Computed values

Zn₂Cu₂La (I4/mmm, no. 139) | r²SCAN | interband ε2 at 0.5 eV: 107 | interband ε2 at 0.75 eV: 69 | interband ε2 at 1 eV: 33 | interband ε2 at 1.25 eV: 22 | interband ε2 at 1.5 eV: 15 | interband ε2 at 2 eV: 9.0
Sn₂ZnZr₆ (P6̄2m, no. 189) | r²SCAN | interband ε2 at 3 eV: 15 | interband ε2 at 5 eV: 7.5
ordered Hf₀.₅Ti₀.₅As (P6₃mc, no. 186) | r²SCAN | interband ε2 at 3 eV: 13 | interband ε2 at 5 eV: 9.8
MnWTa₂ (Pmma, no. 51) | r²SCAN | interband ε2 at 3 eV: 20 | interband ε2 at 5 eV: 18
ScLaSi (P4/nmm, no. 129) | r²SCAN | interband ε2 at 3 eV: 12 | interband ε2 at 5 eV: 6.2
Al₃Cu₁₂Si (P4/mmm, no. 123) | r²SCAN | interband ε2 at 0.5 eV: 56 | interband ε2 at 0.75 eV: 21 | interband ε2 at 1 eV: 10 | interband ε2 at 1.25 eV: 5.2 | interband ε2 at 1.5 eV: 4.0 | interband ε2 at 2 eV: 6.4
Cu₇Mg₃Si₄ (C2/m, no. 12) | r²SCAN | interband ε2 at 3 eV: 14 | interband ε2 at 5 eV: 6.4
LaNi2P2 (I4/mmm) | r²SCAN | interband ε2 at 3 eV: 9.7 | interband ε2 at 5 eV: 8.9
BiCuPd₄ (C2/m, no. 12) | r²SCAN | interband ε2 at 3 eV: 9.9 | interband ε2 at 5 eV: 6.0
Ga₂InZr (P4/mmm, no. 123) | r²SCAN | interband ε2 at 0.5 eV: 42 | interband ε2 at 0.75 eV: 37 | interband ε2 at 1 eV: 38 | interband ε2 at 1.25 eV: 30 | interband ε2 at 1.5 eV: 25 | interband ε2 at 2 eV: 20
Zn₁₆AgZr₂ (R3m, no. 160) | r²SCAN | interband ε2 at 0.5 eV: 62 | interband ε2 at 0.75 eV: 51 | interband ε2 at 1 eV: 34 | interband ε2 at 1.25 eV: 26 | interband ε2 at 1.5 eV: 25 | interband ε2 at 2 eV: 22
SrZrNbIr2 (I-4m2) | r²SCAN | interband ε2 at 3 eV: 12 | interband ε2 at 5 eV: 12
Al₉CuSc₂ (P4/mmm, no. 123) | r²SCAN | interband ε2 at 0.5 eV: 72 | interband ε2 at 0.75 eV: 56 | interband ε2 at 1 eV: 46 | interband ε2 at 1.25 eV: 44 | interband ε2 at 1.5 eV: 57 | interband ε2 at 2 eV: 36
CaNiAl6 (P4/mmm) | r²SCAN | interband ε2 at 3 eV: 21 | interband ε2 at 5 eV: 5.3
In₅Sc₄Sr (P4/mmm, no. 123) | r²SCAN | interband ε2 at 0.5 eV: 49 | interband ε2 at 0.75 eV: 38 | interband ε2 at 1 eV: 39 | interband ε2 at 1.25 eV: 36 | interband ε2 at 1.5 eV: 24 | interband ε2 at 2 eV: 20
Zn₃IrTi (P2₁/m, no. 11) | r²SCAN | interband ε2 at 3 eV: 20 | interband ε2 at 5 eV: 9.2
Ga₃RhLa (Cmcm, no. 63) | r²SCAN | interband ε2 at 0.5 eV: 41 | interband ε2 at 0.75 eV: 52 | interband ε2 at 1 eV: 35 | interband ε2 at 1.25 eV: 26 | interband ε2 at 1.5 eV: 24 | interband ε2 at 2 eV: 18
GaAu₃Sr (P6₃/mmc, no. 194) | r²SCAN | interband ε2 at 3 eV: 7.6 | interband ε2 at 5 eV: 4.4
Zn₂RhCa₈ (C2/m, no. 12) | r²SCAN | interband ε2 at 0.5 eV: 72 | interband ε2 at 0.75 eV: 41 | interband ε2 at 1 eV: 24 | interband ε2 at 1.25 eV: 18 | interband ε2 at 1.5 eV: 14 | interband ε2 at 2 eV: 9.4
Ag2BeSnTe4 (I-42m) | r²SCAN+rVV10 | interband ε2 at 3 eV: 7.5 | interband ε2 at 5 eV: 10
Zr6NiS2 (P-62m) | r²SCAN | interband ε2 at 0.5 eV: 64 | interband ε2 at 0.75 eV: 46 | interband ε2 at 1 eV: 42 | interband ε2 at 1.25 eV: 40 | interband ε2 at 1.5 eV: 35 | interband ε2 at 2 eV: 25
AuCu₄Sb (F4̄3m, no. 216) | r²SCAN | interband ε2 at 3 eV: 13 | interband ε2 at 5 eV: 7.1
Hf₈C₄ON₃ (R3̄m, no. 166) | r²SCAN | interband ε2 at 0.5 eV: 62 | interband ε2 at 0.75 eV: 27 | interband ε2 at 1 eV: 10 | interband ε2 at 1.25 eV: 12 | interband ε2 at 1.5 eV: 11 | interband ε2 at 2 eV: 4.9
AgPd₅P₂ (Immm, no. 71) | r²SCAN | interband ε2 at 0.5 eV: 69 | interband ε2 at 0.75 eV: 45 | interband ε2 at 1 eV: 35 | interband ε2 at 1.25 eV: 30 | interband ε2 at 1.5 eV: 21 | interband ε2 at 2 eV: 15
BiGa₂La₈ (C2/m, no. 12) | r²SCAN | interband ε2 at 3 eV: 11 | interband ε2 at 5 eV: 5.3
Ru₅NbSc₂Si₂ (P4/mbm, no. 127) | r²SCAN | interband ε2 at 0.5 eV: 16 | interband ε2 at 0.75 eV: 11 | interband ε2 at 1 eV: 16 | interband ε2 at 1.25 eV: 15 | interband ε2 at 1.5 eV: 19 | interband ε2 at 2 eV: 22
In₄Ag₃PtBa₂ (P4̄m2, no. 115) | r²SCAN | interband ε2 at 0.5 eV: 67 | interband ε2 at 0.75 eV: 45 | interband ε2 at 1 eV: 33 | interband ε2 at 1.25 eV: 30 | interband ε2 at 1.5 eV: 22 | interband ε2 at 2 eV: 11
La2Pd2AsP (P-6m2) | r²SCAN | interband ε2 at 0.5 eV: 1.4 | interband ε2 at 0.75 eV: 1.5 | interband ε2 at 1 eV: 1.9 | interband ε2 at 1.25 eV: 4.4 | interband ε2 at 1.5 eV: 18 | interband ε2 at 2 eV: 20
Pt₃PdLaB (P6/mmm, no. 191) | r²SCAN | interband ε2 at 0.5 eV: 64 | interband ε2 at 0.75 eV: 36 | interband ε2 at 1 eV: 32 | interband ε2 at 1.25 eV: 32 | interband ε2 at 1.5 eV: 29 | interband ε2 at 2 eV: 23
SrRh6B4 (P6/mmm) | r²SCAN | interband ε2 at 3 eV: 8.2 | interband ε2 at 5 eV: 8.4
LaPtSnH2 (P63/mmc) | r²SCAN | interband ε2 at 0.5 eV: 25 | interband ε2 at 0.75 eV: 23 | interband ε2 at 1 eV: 24 | interband ε2 at 1.25 eV: 18 | interband ε2 at 1.5 eV: 7.1 | interband ε2 at 2 eV: 9.1
scandium arsenide (P6₃/mmc, no. 194) | r²SCAN | interband ε2 at 3 eV: 14 | interband ε2 at 5 eV: 9.6